Q: What does r2SCAN on PBEsol geometries give for site-exchange disorder in Mo3Si in Pm-3n, No. 223 (chemical long-range order 0.50 on a scale from 0 for random to 1 for ordered)?
A: The approx. Si share of PDOS(EF) is 3 % and the approx. Mo share of PDOS(EF) is 97 %.

Task: estimate the r2SCAN on PBEsol geometries result for Ti36Al54C10 in amorphous form (from a melt-quench simulation) (remark: some light atoms bonded to each other; a learned potential made the glass).
Answer: Ti share of the Fermi-level PDOS (approx.) 89 %, Al share of the Fermi-level PDOS (approx.) 9 % and C share of the Fermi-level PDOS (approx.) 2 %

Task: estimate the r2SCAN on PBEsol geometries result for randomly placed Cl atoms on Cu sites in Cu in Fm-3m (2.9 per 100 lattice sites).
Answer: approx. Cu share of PDOS(EF) 98 % and approx. Cl share of PDOS(EF) 2 %

Q: What does r2SCAN on PBEsol geometries give for O randomly substituted for N in TaN in Fm-3m, No. 225 (defect-to-lattice-site ratio 12.0:100, corresponding to 24% of the nitrogen positions) (remark: the perfect host distorts too; the lattice partly rebuilt itself on relaxing; a cell changed shape, which a film might not allow)?
A: The approx. Ta share of PDOS(EF) is 88 %, the approx. N share of PDOS(EF) is 10 % and the approx. O share of PDOS(EF) is 3 %.

Task: estimate the r2SCAN on PBEsol geometries result for Ta randomly substituted for Si in TaSi2 in P6222, No. 180 (defect-to-lattice-site ratio 12.2:100, corresponding to 18% of the silicon positions).
Answer: approx. Ta share of PDOS(EF) 89 % and approx. Si share of PDOS(EF) 11 %

Q: What does r2SCAN on PBEsol geometries give for Al randomly substituted for W in W in Im-3m, No. 229 (concentration of 3.0 per 100 host sites)?
A: The approx. W share of PDOS(EF) is 100 % and the approx. Al share of PDOS(EF) is 0.0 %.

Q: What does r2SCAN on PBEsol geometries give for randomly located hafnium vacancy defects (V_Hf) in Al3Hf in I4/mmm, No. 139 (DO22 structure, 6.2 defects/100 lattice sites = 25% of Hf positions)?
A: The approx. Hf share of PDOS(EF) is 66 % and the approx. Al share of PDOS(EF) is 34 %.

Q: What does r2SCAN on PBEsol geometries give for randomly located nitrogen vacancy defects (V_N) in W2N in I41/amd, No. 141 (defect-to-lattice-site ratio 3.1:100, corresponding to 9% of the nitrogen positions)?
A: The approx. W share of PDOS(EF) is 94 % and the approx. N share of PDOS(EF) is 6 %.

Q: What does r2SCAN on PBEsol geometries give for randomly located silicon vacancy defects (V_Si) in TiSi2 in Cmcm, No. 63 (defect-to-lattice-site ratio 6.1:100, corresponding to 9% of the silicon positions)?
A: The approx. Ti share of PDOS(EF) is 87 % and the approx. Si share of PDOS(EF) is 13 %.

Q: What does r2SCAN on PBEsol geometries give for H atoms dispersed at random in the lattice interstices of RhAl in Pm-3m, No. 221 (concentration of 6.1 per 100 host sites)?
A: The approx. Rh share of PDOS(EF) is 95 %, the approx. Al share of PDOS(EF) is 5 % and the approx. H share of PDOS(EF) is 0.0 %.

Q: What does r2SCAN on PBEsol geometries give for randomly located titanium vacancy defects (V_Ti) in TiAl in P4/mmm, No. 123 (defect-to-lattice-site ratio 5.9:100, corresponding to 12% of the titanium positions) (remark: a cell changed shape, which a film might not allow)?
A: The approx. Ti share of PDOS(EF) is 97 % and the approx. Al share of PDOS(EF) is 3 %.

Q: What does r2SCAN on PBEsol geometries give for O atoms dispersed at random in the lattice interstices of Mo in Im-3m, No. 229 (concentration of 6.0 per 100 host sites) (remark: not fully relaxed)?
A: The approx. Mo share of PDOS(EF) is 99 % and the approx. O share of PDOS(EF) is 1 %.